Computed values

formula, space group, system, functional, result
rhombohedral MgCd3ZnTe5 (magnesium cadmium zinc telluride), "R3m, rhombohedral", -, r²SCAN, hole eff. mass (directional harmonic avg.) 0.269 m0
cubic intermetallic CaZnAgGa, "F-43m, cubic", -, r²SCAN, crystal density 6.096 g/cm^3; mean nearest-neighbor separation 2.925 angstrom; a-axis lattice constant 6.756 angstrom; mean Zn-site bond distance (CN = 8) 2.925 angstrom
monoclinic Hf2TaNbC4 (hafnium tantalum niobium carbide), "P2/m, monoclinic", -, OFR2, heat of formation -0.96 eV/atom
Zn2Ga2O5, R3m, -1.5% biaxial strain in the (10-10) plane, r²SCAN, ΔE vs. the undeformed cell 3.556 meV atom⁻¹; mean in-plane normal stress in the tension-positive convention -3.484 GPa